{"compound": "Tl5Nb2S4Br9", "space_group": "Immm", "system": "(110) surface", "method": "r²SCAN+rVV10", "surface energy σ [J m⁻²]": 0.2}
{"compound": "Sc₂CI₂", "space_group": "R3̄m", "method": "HSE", "remark": "with a gap too narrow to bar tunnelling", "n-MOSFET drain-induced barrier lowering [mV/V]": 96, "NMOS subthreshold slope [mV per decade]": 76}
{"compound": "intermetallic Ti₄Os₅Al", "space_group": "P4/mmm", "method": "r²SCAN", "E_form [eV per atom]": -0.8}
{"compound": "IrPtB", "space_group": "Fdd2", "method": "r²SCAN", "E_form [eV per atom]": -0.2}
{"compound": "AlAsO3", "space_group": "R-3", "method": "r²SCAN+rVV10, without spin-orbit coupling, over all directions", "electron band mass [m_e]": 1.47}
{"compound": "CaCu7O12", "space_group": "Im-3", "method": "r²SCAN", "atomic volume [Å³ per atom]": 9}
{"compound": "scandium gallium antimonide (Sc₅Ga₂Sb)", "space_group": "Cmcm", "system": "(0 0 1) slab", "method": "r²SCAN+rVV10", "workfunction [eV]": 3.0}
{"compound": "Mg4CdSe5", "space_group": "I-4", "method": "r²SCAN", "E_form [eV per atom]": -1.3}
{"compound": "calcium erbium telluride (CaErTe₂)", "space_group": "R3̄m", "system": "(101̄4) slab", "method": "r²SCAN+rVV10", "workfunction [eV]": 2.8}
{"compound": "Ag₃SbO₄", "space_group": "P4₁22", "method": "evGW0", "calculated band gap Eg [eV]": 1.3}
{"compound": "palladium arsenide (PdAs)", "space_group": "P3̄m1", "method": "r²SCAN", "magnetic moment [μB per atom]": 0.0}
{"compound": "intermetallic ErPdIn", "space_group": "P6̄2m", "method": "phonons alone in r²SCAN, at 300 K", "electron MFP at room temperature (r²SCAN, incl. SOC correction if any) [nm]": 4.4, "r2SCAN electron-phonon resistivity at room temperature, SOC-corrected where applicable [μΩ cm]": 48.01}
{"compound": "intermetallic La₃Mg₇In₄", "space_group": "Immm", "system": "(1 2 1) slab", "method": "r²SCAN+rVV10", "surface energy σ [J m⁻²]": 1.1}
{"compound": "sodium barium niobium oxide (NaBaNb₂O₆)", "space_group": "P4/mmm", "method": "r²SCAN", "ρph(300 K) along the best-conducting direction (r2SCAN, SOC-corrected where applicable) [μΩ cm]": 15.82}
{"compound": "strontium tungsten nitride (SrWN₃)", "space_group": "P2₁/c", "method": "r²SCAN", "bulk modulus K [GPa]": 80}
{"compound": "CaSnO3", "space_group": "Pnma", "system": "temperature: 300", "method": "HSE", "phonon thermal conductivity in the direction of highest conductivity at room temperature from HSE06 Boltzmann transport calculations [W/m·K]": 6.93, "direction-averaged LTC in the isotopically pure limit at room temperature (phonon BTE at the HSE06 level) [W/m·K]": 6.73, "relative contribution of four-phonon processes to the scattering of heat-carrying modes at room temperature, from the Boltzmann transport equation with HSE06 [%]": 13.1, "κ-weighted median phonon MFP (HSE06, BTE, 300 K) [nm]": 37.6, "κph(300 K) along a from HSE06 Boltzmann transport calculations [W/m·K]": 6.27, "lattice thermal conductivity along the b axis at room temperature from the Boltzmann transport equation with HSE06 [W/m·K]": 6.93, "expt.": "thermal conductivity = 0.0333 W/(cm K) (338.6 K, specimen density 5.08 g/cm3, 0.57% water absorption)"}